First-principles data

Crystal; Space group; Case; Functional; Remark; Result
Sm2O2Te; I4/mmm; -; DFT (PBEsol); -; "density of states within about 0.2 eV of the Fermi level 3.036 states/eV per atom; spin polarisation near the Fermi level 96.43 %; largest spin moment on one atom 5.116 μB"
WMoS4; -; sheet, +1% biaxial strain in its plane; Stillinger-Weber (force field); without LO-TO splitting; highest zone-center phonon frequency 498 cm-1
tetragonal CrTiCa2O6; P4/mmm; at 8 GPa; DFT (PBEsol); -; net magnetic moment 0.20 μB/atom
orthorhombic Al3YLa2O9; Cmmm; +3.6% biaxial strain in the (001) plane; DFT (PBE); -; "energy relative to the unstrained cell 28.63 meV/atom; mean in-plane stress, positive in tension 11.32 GPa"
tetragonal NbTiSr2O6; P4/mmm; -2% biaxial strain in the (001) plane; DFT (PBE); -; "energy relative to the unstrained cell 13.22 meV/atom; mean in-plane stress, positive in tension -8.275 GPa"
orthorhombic Hf2ScKO6; Pmm2; -; MACE-MPA-0 (machine-learned potential); -; volume 14.5 Å³/atom
monoclinic CuPdLa4O8; C2/m; -; DFT (PBE); -; "density 6.548 g/cm³; mean distance to the nearest neighbour 2.161 Å; lattice constant a 13.57 Å; lattice constant b 3.899 Å; lattice constant c 8.270 Å; β of the conventional cell 98.42 °"
tetragonal Ru9MoNb2; P4/mmm; -; PET-OMat-S (machine-learned potential); -; "shear modulus (Hill average) 122.5 GPa; Young's modulus (Hill average) 317.9 GPa; elastic constant C11 367.0 GPa; elastic constant C12 208.9 GPa; elastic constant C13 211.3 GPa; elastic constant C33 361.9 GPa"